1. Ti substituting for Co at the Σ11 (113)[1-10] symmetric tilt grain boundary in fluorite CoSi2, 1.07 solute atoms per nm²: r2SCAN meta-GGA (remark: not checked against measurements) segregation energy at the most favourable site relative to the corresponding bulk CoSi₂ site, negative if bound -1.21 eV